DFT results

Formula & Space group & System & Functional & Remark & Result & experiment \\
\hline
Cs₂NbOF₅ & I4mm & - & DFT (r2SCAN) & - & calculated density 4.007 g cm⁻³; average nearest-neighbor distance 2.200 Å; lattice parameter a 6.326 Å; c-axis lattice parameter 9.729 Å; first-shell ⟨d⟩ at the Nb site 1.757 Å & - \\
MnRhPtIn & F-43m & - & DFT (r2SCAN) & - & calculated density 12.31 g cm⁻³; average nearest-neighbor distance 2.737 Å; lattice parameter a 6.320 Å; average In-site bond length (8 nearest neighbors) 2.737 Å & - \\
Ca3GaO & Pm-3m & - & DFT (r2SCAN) & - & calculated density 3.124 g cm⁻³; average nearest-neighbor distance 2.590 Å; lattice parameter a 4.784 Å; average Ga-site bond length (12 nearest neighbors) 3.383 Å & - \\
K₃Hf₂ZrTe₆ & Cm & - & DFT (r2SCAN) & - & calculated density 5.874 g cm⁻³; average nearest-neighbor distance 3.054 Å; lattice parameter a 7.179 Å; lattice parameter b 12.43 Å; c-axis lattice parameter 8.764 Å; conventional unit-cell parameter β 105.8 ° & - \\
Mn₄GaC & I422 & - & DFT (r2SCAN) & not the ground state; doubtful & calculated density 8.270 g cm⁻³; average nearest-neighbor distance 2.168 Å; lattice parameter a 5.349 Å; c-axis lattice parameter 4.232 Å; average Ga-site bond length (10 nearest neighbors) 2.270 Å & - \\
NbWSe₂Te₂ & P3m1 & - & r2SCAN+rVV10 & - & calculated density 7.961 g cm⁻³; average nearest-neighbor distance 2.633 Å; lattice parameter a 3.493 Å; c-axis lattice parameter 13.62 Å; average Nb-site bond length (6 nearest neighbors) 2.685 Å & - \\
LaNbO4 & I41/amd & - & DFT (r2SCAN) & - & calculated density 4.958 g cm⁻³; average nearest-neighbor distance 1.948 Å; lattice parameter a 7.589 Å; c-axis lattice parameter 6.881 Å; average Nb-site bond length (4 nearest neighbors) 1.848 Å & LaNbO4 (monoclinic, C2/c): density 5.906 g/cm³ (powder, X-ray density, XRD unit cell) \\
Ir₃Pd₃Ge₂Si & P-6 & - & DFT (r2SCAN) & - & calculated density 13.32 g cm⁻³; average nearest-neighbor distance 2.456 Å; lattice parameter a 6.351 Å; c-axis lattice parameter 3.816 Å; average Ir-site bond length (12 nearest neighbors) 2.763 Å & - \\
MgLaAgAu & R3m & - & DFT (r2SCAN) & - & calculated density 8.211 g cm⁻³; average nearest-neighbor distance 2.906 Å; lattice parameter a 4.785 Å; c-axis lattice parameter 14.32 Å; average Ag-site bond length (10 nearest neighbors) 3.075 Å & - \\
manganese aluminum & Pm-3m & (110) in-plane biaxial strain of -0.8% & DFT (r2SCAN) & - & calculated density 4.925 g cm⁻³; average nearest-neighbor distance 2.609 Å; shortest Al–X distance (X in the first shell) 2.609 Å; maximum distance from Al to its first-shell neighbors 2.627 Å; (110) out-of-plane strain 0.244 % & unstrained MnAl (τ (L1_0), P4/mmm): density 5.2 g/cm³ \\
Pd₂CuZn₆ & P-62m & - & DFT (r2SCAN) & - & calculated density 8.916 g cm⁻³; average nearest-neighbor distance 2.584 Å; lattice parameter a 7.284 Å; c-axis lattice parameter 2.710 Å; average Cu-site bond length (11 nearest neighbors) 2.599 Å & - \\
hawleyite (cadmium sulphide) & - & under uniaxial strain of +1% in the [110] direction & DFT (r2SCAN) & - & calculated density 4.700 g cm⁻³; average nearest-neighbor distance 2.549 Å; shortest Cd–X distance (X in the first shell) 2.549 Å; maximum distance from Cd to its first-shell neighbors 2.551 Å; mean transverse strain ε_trans -0.372 % & unstrained CdS (cubic, F-43m): density 4.83 g/cm³ (298 K) \\